First-principles data

Crystal & Space group & System & Functional & Remark & Result \\
\hline
ordered inverse spinel dizinc stannate & P4$_{1}$22, tetragonal & Au$_\text{Zn}$, 4c Wyckoff site, 4 O neighbors at an average of 1.99 Å, chemical potentials referenced to the elemental phases (Δμ$_{i}$ = 0) & HSE & not checked against measurements & ΔH$_{f}$ (E$_{F}$ = E$_{VBM}$ + E$_{g}$/2) 5.34 eV; energetically most favorable charge state, Fermi level halfway between VBM and CBM 0.00 e; formation energy at the VBM for charge state +3 3.28 eV; formation energy at the VBM for charge state +1 4.53 eV; formation energy at the VBM for charge state 0 5.34 eV; formation energy at the VBM for charge state -1 7.40 eV \\
tetragonal lead(II) titanate & - & Na$_\text{Pb}$, using elemental reference phases for the atomic chemical potentials & HSE & not checked against measurements & ΔH$_{f}$ (E$_{F}$ = E$_{VBM}$ + E$_{g}$/2) -1.34 eV; energetically most favorable charge state, Fermi level halfway between VBM and CBM -1 e; formation energy at the VBM for charge state -1 0.23 eV \\
wurtzite zinc monoxide & P6$_{3}$mc, hexagonal & Ar$_\text{i}$, using elemental reference phases for the atomic chemical potentials & rev-vdW-DF2 with HSE06 band edges & a lower state may be missing; not checked against measurements & ΔH$_{f}$ (E$_{F}$ = E$_{VBM}$ + E$_{g}$/2) 5.21 eV; energetically most favorable charge state, Fermi level halfway between VBM and CBM 0.00 e \\
ordered Hf$_{0.5}$Zr$_{0.5}$O$_{2}$ & P2$_{1}$, monoclinic & P$_\text{i}$, ordered structure, atoms exchanged with the bulk elements & rev-vdW-DF2 with HSE06 band edges & a lower state may be missing; not checked against measurements & ΔH$_{f}$ (E$_{F}$ = E$_{VBM}$ + E$_{g}$/2) 4.49 eV; energetically most favorable charge state, Fermi level halfway between VBM and CBM 3 e \\
tetragonal perovskite barium metatitanate & - & Y$_\text{Ti}$, using elemental reference phases for the atomic chemical potentials & rev-vdW-DF2 with HSE06 band edges & the perfect host is probably unstable at 0 K; not checked against measurements & ΔH$_{f}$ (E$_{F}$ = E$_{VBM}$ + E$_{g}$/2) 0.93 eV; energetically most favorable charge state, Fermi level halfway between VBM and CBM -1 e \\
B3 aluminium arsenide & - & Ge$_\text{As}$, using elemental reference phases for the atomic chemical potentials & rev-vdW-DF2 with HSE06 band edges & not checked against measurements & ΔH$_{f}$ (E$_{F}$ = E$_{VBM}$ + E$_{g}$/2) 1.62 eV; energetically most favorable charge state, Fermi level halfway between VBM and CBM -1 e \\
β-carborundum & - & Mo$_\text{Si}$, using elemental reference phases for the atomic chemical potentials & HSE & a hybrid suits this metal reservoir poorly; not checked against measurements & ΔH$_{f}$ (E$_{F}$ = E$_{VBM}$ + E$_{g}$/2) 3.76 eV; energetically most favorable charge state, Fermi level halfway between VBM and CBM 1 e; formation energy at the VBM for charge state +2 2.00 eV; formation energy at the VBM for charge state +1 2.64 eV; formation energy at the VBM for charge state 0 3.92 eV \\
ZB indium monoarsenide & - & C$_\text{i}$, using elemental reference phases for the atomic chemical potentials & r²SCAN+rVV10 with HSE06 band edges & a lower state may be missing; not checked against measurements & ΔH$_{f}$ (E$_{F}$ = E$_{VBM}$ + E$_{g}$/2) 4.70 eV; energetically most favorable charge state, Fermi level halfway between VBM and CBM 1 e \\
yttrium aluminum nitride (YAl$_{3}$N$_{4}$) & Cm, monoclinic & Hf$_\text{Al}$, ordered-alloy cell, site 2a, N coordination number 4, mean distance to these N atoms 1.95 Å, with elemental reference states as the atomic chemical potentials & rev-vdW-DF2 with HSE06 band edges & not checked against measurements & ΔH$_{f}$ (E$_{F}$ = E$_{VBM}$ + E$_{g}$/2) -0.90 eV; energetically most favorable charge state, Fermi level halfway between VBM and CBM 1 e \\
HfO2 & Pca21 & interstitial Ag, with the pure elements as reservoirs & rev-vdW-DF2 with HSE06 band edges & a lower state may be missing; not checked against measurements & ΔH$_{f}$ (E$_{F}$ = E$_{VBM}$ + E$_{g}$/2) 6.16 eV; energetically most favorable charge state, Fermi level halfway between VBM and CBM 1 e \\
α-trisilicon tetranitride & P31c, trigonal & As$_\text{Si}$, 6c Wyckoff site, 4 N neighbors at an average of 1.74 Å, chemical potentials referenced to the elemental phases (Δμ$_{i}$ = 0) & rev-vdW-DF2 with HSE06 band edges & not checked against measurements & ΔH$_{f}$ (E$_{F}$ = E$_{VBM}$ + E$_{g}$/2) 5.55 eV; energetically most favorable charge state, Fermi level halfway between VBM and CBM 1 e \\
rutile tin(IV) oxide & - & W$_\text{Sn}$, using elemental reference phases for the atomic chemical potentials & r²SCAN with HSE06 band edges & not checked against measurements & ΔH$_{f}$ (E$_{F}$ = E$_{VBM}$ + E$_{g}$/2) -2.87 eV; energetically most favorable charge state, Fermi level halfway between VBM and CBM 2 e \\
zirconium(IV) oxide (ZrO$_{2}$) & P4$_{2}$/nmc, tetragonal & Cl$_\text{O}$, using elemental reference phases for the atomic chemical potentials & rev-vdW-DF2 with HSE06 band edges & not checked against measurements & ΔH$_{f}$ (E$_{F}$ = E$_{VBM}$ + E$_{g}$/2) 3.83 eV; energetically most favorable charge state, Fermi level halfway between VBM and CBM 1 e \\
GeSi3 & P-4m2 & Nb on Si's site, an ordered alloy, on the 2g site with 2 Si + 2 Ge neighbours at a mean 2.38 Å, with the pure elements as reservoirs & rev-vdW-DF2 with HSE06 band edges & not checked against measurements & ΔH$_{f}$ (E$_{F}$ = E$_{VBM}$ + E$_{g}$/2) 2.89 eV; energetically most favorable charge state, Fermi level halfway between VBM and CBM 1 e \\
anatase (titanium(IV) oxide) & - & Pt$_\text{i}$, using elemental reference phases for the atomic chemical potentials & r²SCAN with HSE06 band edges & a lower state may be missing; not checked against measurements & ΔH$_{f}$ (E$_{F}$ = E$_{VBM}$ + E$_{g}$/2) 1.04 eV; energetically most favorable charge state, Fermi level halfway between VBM and CBM 2 e \\
α-tin(II) oxide & - & B$_\text{Sn}$, using elemental reference phases for the atomic chemical potentials & r²SCAN+rVV10 with HSE06 band edges & an unsure finite-size correction; not checked against measurements & ΔH$_{f}$ (E$_{F}$ = E$_{VBM}$ + E$_{g}$/2) -0.31 eV; energetically most favorable charge state, Fermi level halfway between VBM and CBM 1 e \\